Calculated properties

isolated K⁰–Ba⁰ atom pair, lowest electronic state found, classical scattering by the repulsive part of the potential, by centre-of-mass energy by scalar-relativistic ωB97M-V (remark: not checked against measurements) -> momentum transfer cross-section σmt at a collision energy of 100 eV 5.23 Å², momentum transfer cross-section σmt at a collision energy of 300 eV 3.01 Å², momentum transfer cross-section σmt at a collision energy of 1000 eV 1.47 Å², momentum transfer cross-section σmt at a collision energy of 3000 eV 0.723 Å²
isolated H⁰–Ni⁰ atom pair, lowest electronic state found, classical scattering by the repulsive part of the potential, by centre-of-mass energy by scalar-relativistic CCSD(T) (remark: not checked against measurements; less sure, as one determinant describes the pair poorly) -> momentum transfer cross-section σmt at a collision energy of 100 eV 0.713 Å², momentum transfer cross-section σmt at a collision energy of 300 eV 0.341 Å², momentum transfer cross-section σmt at a collision energy of 1000 eV 0.123 Å², momentum transfer cross-section σmt at a collision energy of 3000 eV 0.0368 Å²